First-principles data

Within RPBE on rescaled r²SCAN geometries, a free-standing 0.61 nm thick (110) film of NiAl in Pm-3m (3 atomic layers, with 8.6 O atoms/nm² adsorbed in an ordered layer on the top face) is found to have a Fermi-level DOS normalized per conductor atom of 0.494 states/(eV atom). amorphous In_3Sn_1Zn_2O_x was studied in r2SCAN meta-GGA (remark: a learned potential made the glass; not checked against measurements), where its average conduction-band electron effective mass equals 0.201 m0, its electronic dielectric constant ε∞ equals 4.46 and its density equals 6.55 g/cm³. Within rev-vdW-DF2, Ta((CH3)3CN)(HN(CH3)2)(NH2) adsorbed on N-terminated ε-TaN(10-11) (remark: this method missed its lab check) is found to have a formation energy (reference phases: Ta(s), CH4(g), NH3(g), H2(g)) of 0.18 eV. Within rev-vdW-DF2//r²SCAN+rVV10, atomic S adsorbed on Si(111), with one H on each top Si atom (surface coverage 0.87 /nm²) (remark: not checked against measurements; at best metastable, as a reacted form is lower in r2SCAN+rVV10; a bond of the surface opens) is found to have a ΔE_ads (negative means binding) of -3.05 eV. Within LDA on r²SCAN+rVV10 geometries, w-Ga0.750Y0.250N with a 180° domain wall on (10-10) (zigzag IDB*, single disorder realization, 216 sites) (remark: not checked against measurements) is found to have an areal energy density of the domain wall of 170 mJ/m² and an average barrier to domain-wall displacement by one step with the wall constrained to stay planar of 379 mJ/m². Within PBE0-D4//rev-vdW-DF2, solid Zr2(NMe2)8 (molecular crystal, C2/c symmetry, primitive-cell Z = 2, hypothetical structure with the Hf analogue as template) (remark: the same calculation in rev-vdW-DF2 missed its lab check on differences between like compounds; melting and decomposition are ignored; this method overstates metal-organics' vapor pressures, on average over tenfold; a very soft mode may overstate the entropy and pressure) is found to have a decimal logarithm of the saturated vapour pressure in Pa at -25 °C of 4.7, a decimal logarithm of the saturated vapour pressure in Pa at 25 °C of 7.3, a decimal logarithm of the saturated vapour pressure in Pa at 75 °C of 9.2 and a solid–vapour equilibrium temperature at 1 Torr of 213 K. Zr-site Sn (SnZr) in monoclinic ZrO2 in P21/c (ground-state configuration in each charge state) was studied in DD-r²SCAN (remark: the supercell may bias an open shell's anisotropy; not checked against measurements), where its lowest principal elastic dipole moment at charge +1 and EF = Ev (positive sign: defect expands the lattice) equals -2.7 eV, its P2 (principal elastic dipole components ordered P1 ≤ P2 ≤ P3, positive = expansive), q = +1, EF = E_VBM equals 0.7 eV and its largest principal elastic dipole component, q = +1, Fermi level referenced to and set at the VBM (positive sign for lattice dilation) equals 2.9 eV. Within r2SCAN meta-GGA, interstitial Ti (Ti(i)) in W2C in P-31m is found to have a net Bader charge of titanium of 1.18 e, a Ti site moment, m(Ti) of 0.0 Bohr magnetons, a relaxation volume of 13.8 Å3, a shortest titanium-carbon distance of 2.22 Å and a shortest titanium-tungsten distance of 2.34 Å. Within CCSD(T)//ωB97X-D3(BJ), the gas-phase dissociative electron attachment e⁻ + Si(nPr)Cl3 → Si(nPr)Cl2 + Cl⁻ (remark: not checked against measurements) is found to have a thermochemical onset at 0 K of 1.28 eV. Within ωB97X-D3(BJ), gaseous AlMe(PH3)⁻ (doublet, anion of: methyl(phosphine)aluminium) (remark: more diffuse functions might bind the anion more; the ion is at best metastable) is found to have an Al–C distance of 2.075 Å, an Al–P distance of 2.485 Å and a C–Al–P angle of 89 deg. aqueous [IrCl2(H2O)4]⁺ (octahedral, singlet) was studied in ωB97M-V/SMD//B3LYP-D4 with no outer waters, where its partial charge on Ir from IAO population analysis equals 1.20 e, its IAO charge per coordinated Cl (avg.) equals -0.58 e, its average IAO charge per water ligand equals 0.24 e and its IAO charge on the most positive H equals 0.452 e. Within RPBE, a near-interface N-Ga3 dangling bond for Al2O3 on Al0.25Ga0.75N(0001) (1.0 Å into the Al0.25Ga0.75N from interface 2, the N face, (000-1), of Al0.25Ga0.75N against Al2O3, total charge 0, reaction: N-H + H′2 → N-H′ + HH′) (remark: one path at one site in one model; not checked against measurements) is found to have an energy of the initial state with respect to a lone neutral passivated site and a free H2 molecule of 1.37 eV, an energy of the transition state with respect to a lone neutral passivated site and a free H2 molecule of 3.23 eV and a relative energy of the final state (zero = neutral passivated site alone + H2 gas) of 1.37 eV. Within transition-state theory on PBEsol with r²SCAN+rVV10's prefactor, a single Cu adatom on Cu(100) with Al in a quarter of its top layer (remark: not checked against measurements; the added element's arrangement is assumed; the prefactor is assumed, and may be tenfold off) is found to have a site-exchange rate per path with a top-layer atom, 25 °C of 0.00028 s⁻¹, a site-exchange rate per path with a top-layer atom, 100 °C of 0.49 s⁻¹, a site-exchange rate per path with a top-layer atom, 250 °C of 2400 s⁻¹ and a site-exchange rate per path with a top-layer atom, 400 °C of 270000 s⁻¹. (Y, Nb)-codoped t-ZrO2 (P42/nmc) with dopants on 6.25% and 6.25% of cation sites, respectively (in-plane lattice fixed to the polar phase's (001) plane at 0% biaxial strain, most stable orientation of this phase, one Zr28Y2Nb2O64 special quasirandom structure) was studied in DFT (PBEsol) (remark: not checked against measurements), where its orientationally averaged ε∞ equals 5.55. an isolated As⁰–Xe⁰ atom pair (most stable electronic state found, E = 0 for the dissociated atoms) was studied in scalar-relativistic CCSD(T) (remark: not checked against measurements), where its potential energy of interaction with the atoms 2.4 Å apart equals 2.099 eV, its potential energy of interaction with the atoms 2.6 Å apart equals 1.663 eV, its potential energy of interaction with the atoms 2.8 Å apart equals 0.954 eV, its potential energy of interaction with the atoms 3 Å apart equals 0.526 eV, its potential energy of interaction with the atoms 3.25 Å apart equals 0.235 eV and its potential energy of interaction with the atoms 3.5 Å apart equals 0.094 eV. O-site N (NO) in cubic Y2O3 (charge +3, spin 1, about C1 symmetry, nucleus: Y with 6 O at 2.13 to 2.63 Å, 3.39 Å from the atom with the most spin) was studied in HSE06 hybrid DFT (remark: this charge is never the stable one; the isotropic part lacks core polarization), where its ⁸⁹Y hyperfine A-tensor eigenvalue of smallest magnitude equals -1.68 MHz, its ⁸⁹Y HFC principal value (middle in magnitude) equals -1.69 MHz and its largest-magnitude principal value of the ⁸⁹Y hyperfine tensor equals -3.31 MHz. SiHCl2(ads) → SiHCl(ads) + Cl(ads) on tetragonal MoSi2(110) (Mo/Si termination) was studied in optB88-vdW//rev-vdW-DF2 (remark: the same calculation in rev-vdW-DF2 missed its lab check), where its activation energy from the adsorbed reactant equals 0.09 eV. Within LAK, V_O defect in a stack of a-SiO2 sandwiched between TaN(001) electrodes, with added O at an areal density of 4.0 nm⁻² (in amorphous SiO2, 9.9 Å from the outermost electrode layer at interface 2, site with 2 Si nearest neighbours, areal density 8.0×10¹³ cm⁻²) (remark: one site in one model; not checked against measurements) is found to have a defect formation energy at the electrode Fermi level, referenced to O2 molecules of 5.74 eV and a ΔE(O: this site → nearer interface), negative if favorable of 1.90 eV. CH3CHCH2 on the mixed aluminum/cobalt-terminated CoAl (110) surface was studied in r²SCAN+rVV10//rev-vdW-DF2 (remark: the same calculation in rev-vdW-DF2 missed its lab check; the slab's lower magnetic state isn't used), where its binding energy to the surface (negative if bound) equals -1.67 eV and its E_form using CH4 gas and H2 gas as references equals 1.50 eV. Within LC-ωPBE-D3(BJ)/SMD//B3LYP-D4, the splitting of the silicon–oxygen bond in Si(OH)2F-OH by the joint action of HF and the H3O⁺ cation in water (explicit solvation by 3 extra waters, 1 molar etchant in preassociated form, associative channel) (remark: this method missed its lab check; in ωB97M-V/SMD it lies below a neighboring minimum, so is no barrier from that side) is found to have a relative Gibbs energy of TS2 (hydrogen transfer, 25 °C, separated reactants as zero) of 29.3 kJ/mol. Al3Zr in I4/mmm (D0_23 structure, 0.2 at.% excess Zr) was studied in PBEsol + transition-state theory with r²SCAN vibrations (remark: the same calculation in r2SCAN missed its lab check on diffusion in compounds; a lower path may exist), where its local Arrhenius slope −kB ∂ln D/∂(1/T) at 300 °C for net-transport, non-tracer D of whole formula units within the basal plane equals 2.33 eV, its log10 D of whole formula units (D in cm²/s, net transport, not tracer) at 100 °C, perpendicular to the c axis equals -35.6, its log10 D of whole formula units (D in cm²/s, net transport, not tracer) at 300 °C, perpendicular to the c axis equals -24.6 and its log10 D of whole formula units (D in cm²/s, net transport, not tracer) at 400 °C, perpendicular to the c axis equals -21.6. YPd2Ga in Pnma (r²SCAN geometry, cell setting with c < b < a) was studied in r²SCAN + Boltzmann transport with a constant mean free path (remark: not checked against measurements), where its transverse ordinary magnetoresistance Δρ/ρ0 (three-axis mean, B × mean free path = 100 T·nm) equals 2.9 %, its transverse ordinary magnetoresistance Δρ/ρ0 (three-axis mean, B × mean free path = 1000 T·nm) equals 63 %, its orbital magnetoresistance with field parallel to current (average of three axes, B times mean free path = 100 T nm) equals 1.6 % and its orbital magnetoresistance with field parallel to current (average of three axes, B times mean free path = 1000 T nm) equals 27 %. An O atom (bonded to 3 In and 1 Ga at 1.93 to 2.57 Å) in amorphous oxide of In and Ga in the atomic ratio 1:1 (pristine, quenched model 2) was studied in r2SCAN meta-GGA (remark: such values missed their lab check; a learned potential made the glass), where its ¹⁷O QCC (C_Q) equals -2.75 MHz and its EFG asymmetry parameter η equals 0.75. one Y adatom on free-standing monolayer 1H-MoS2 carrying a columnar O double substitution of S was studied in HSE06+rVV10 on r²SCAN+rVV10 geometries (remark: the same calculation in r2SCAN+rVV10 missed its lab check), where its E_sheet + E_free atom − E_sheet+atom at the most stable site equals 4.15 eV, its energy at the penetration transition state, referenced to the free atom equals -0.62 eV, its ΔE at the most stable site, relative to an adatom on the defect-free sheet equals -1.56 eV and its energy of the penetration transition state referenced to the adatom on the pristine sheet equals 1.97 eV.